{"compound": "α-cristobalite SiO2(101) surface with 4.9 single silanol groups per nm²", "system": "C atom (in a molecule with no bond to the surface; bonded to N and 3 C; one of 2 alike) of intact adsorbed SiH2(NHtBu)2, surface concentration Γ = 0.61 nm⁻²", "method": "PBEsol ΔSCF on r2SCAN+rVV10 geometries", "remark": "its lab check passed, but had no case like this", "C 1s XPS peak position on a binding-energy scale zeroed at the adsorbate-free surface's vacuum level and calibrated with one measured line [eV]": 291.84}